Simulation summary

## TiSi2Se6 (P-31m, trigonal)
vdW-DF2 results
formation energy per atom: -0.36 eV per atom